Calculated properties

[GGA-PBEsol] amorphous SiO2 with 4.1 Si-CH3 per nm², band of the rock of CH3 bonded to Si (mixed with the motion of the slab's own bonds; the higher in wavenumber of 2 such; 10 modes per cell), 1.5 nm² cell (remark: such values missed their lab check in r2SCAN+rVV10; one small patch, and a learned potential made the glass; less sure, as it couples to atoms that were held): intensity-weighted average harmonic wavenumber = 786 cm⁻¹
[GGA-PBEsol] otherwise H-covered Si(001)-2×1, band of the antisymmetric Ge-H stretch of GeH3 bonded to Sn (2 modes per cell) at the reacting site after the step Ge2H6(g) → GeH3* + GeH3* (at the two atoms of one dimer (bare Si and bare Sn)), 2.4 nm² cell (remark: the product may have lower forms): intensity-weighted average harmonic wavenumber = 2093 cm⁻¹